Formula	Symmetry	Method	Remark	net magnetization [μB/atom]
ZrBrCl	P3̄m1, no. 164	r2SCAN+rVV10	-	0.00
Pa3In4	P4/mbm	r²SCAN	the magnetic order is undecided	0.28
Ag₃TeI	Pmm2, no. 25	r2SCAN+rVV10	-	0.00
R-Nb2O5	C2/m	r²SCAN	-	0.00
BeP₂O₄F₄	I4̄2d, no. 122	r²SCAN	-	0.00
AlBiTe	R3̄m, no. 166	r2SCAN+rVV10	-	0.00
TaSiC2	P3m1	r2SCAN+rVV10	-	0.00
BiSF	Pmn2₁, no. 31	vdW-DF-cx	-	0.00
GaIrScLi	F4̄3m, no. 216	r²SCAN	-	0.00
Cd₃Mg₁₄Sr₂	R3̄m, no. 166	r²SCAN	-	0.00
Bi₃TlO₄Br₂	Amm2, no. 38	r²SCAN	-	0.00
Hf₂NaPS₂	P3̄m1, no. 164	r²SCAN	-	0.00